Simulation summary

Task: estimate the DFT (PBE) result for B2 RbF.
Answer: Hill shear modulus 11.14 GPa, Hill Young's modulus E$_H$ 29.62 GPa, energy relative to the rock-salt phase 99.36 meV/atom and Poisson's ratio (Voigt–Reuss–Hill average) 0.329
In experiments on RbF (NaCl structure, Fm-3m), the shear modulus is 12.84 GPa (polycrystal, 298 K, Voigt-Reuss-Hill average of single-crystal constants, from single-crystal elastic constants), the Young's modulus is 33.35 GPa (polycrystal, 298 K, Voigt-Reuss-Hill average of single-crystal constants, from single-crystal elastic constants) and the Poisson's ratio is 0.299 (polycrystal, 298 K, Voigt-Reuss-Hill average of single-crystal constants, from single-crystal elastic constants).